DFT results

| compound | symmetry | method | formation energy [eV/atom] |
|---|---|---|---|
| Ba2AgF8 | Immm | DFT-r2SCAN | -2.74 |
| CuAs2 | Pca2_1 | DFT-HSE06 | -0.05 |